Computed values

| Compound | Case | Functional | Strain-induced change in total energy [meV atom⁻¹] | Average in-plane normal stress (+ tensile, − compressive) [GPa] |
|---|---|---|---|---|
| cubic KTaO₃ | -2% (001) biaxial strain | PBE | 15.94 | -10.51 |